Calculated properties

When CdMg3N8Ti4 (P1) is calculated with HSE, the mean distance from Mg to its 4 nearest neighbours is 2.109 Å.
We ran GGA-PBEsol on Al2Ga2MgO8Zn (Imm2) and found that its mean distance from Mg to its 4 nearest neighbours is 1.960 Å.
We ran r²SCAN on Al2Ga2HgMgS6Se2 (P1) and found that its mean distance from Mg to its 4 nearest neighbours is 2.497 Å.
We ran r²SCAN on CdMg2O8Zn5 (Pm) and found that its mean distance from Mg to its 4 nearest neighbours is 1.975 Å and its mean distance from Cd to its 4 nearest neighbours is 2.164 Å.
When BeGe4Mg3P8 (C2) is calculated with HSE, the mean distance from Mg to its 4 nearest neighbours is 2.495 Å and the mean distance from Be to its 4 nearest neighbours is 2.274 Å.
We ran GGA-PBEsol on CdHg4Mg3Se8 (C2) and found that its mean distance from Mg to its 4 nearest neighbours is 2.623 Å and its mean distance from Cd to its 4 nearest neighbours is 2.665 Å.
We ran r²SCAN on CdMg3ZnO5 (P1) and found that its mean distance from Mg to its 4 nearest neighbours is 1.970 Å.
We ran r²SCAN on Cd4Mg3O8Zn (P1) and found that its mean distance from Mg to its 4 nearest neighbours is 1.974 Å.
We ran r²SCAN on LiMgPd6Sr6 (C2/m) and found that its mean distance from Mg to its 4 nearest neighbours is 2.686 Å and its mean distance from Li to its 4 nearest neighbours is 2.643 Å.
We ran r²SCAN on Mg2Ge2P3Sb (C2) and found that its mean distance from Mg to its 4 nearest neighbours is 2.610 Å.